Simulation summary

We ran RPBE on Cu at the coincidence interface of Rh(111) with β-Si3N4(0001) (one solute atom per 1.56 nm², matched at 25:3 surface cells, rotated by 30°, Si3N4 strained by 2% and 2%) (remark: not checked against measurements; an idealized interface, with no sites tried inside the Si3N4) and found that its solute segregation energy to the lowest-energy site from a substitutional site in bulk Rh (negative if bound) is -0.50 eV.